{"formula": "Zr2Nb2AlGa", "sg": "No. 63", "xc": "r2SCAN", "remark": "doubtful: the cell and its end members may not have kept one structure", "mixing energy relative to ZrNbGa and ZrNbAl in the I4/mmm structure [meV per atom]": 1.883}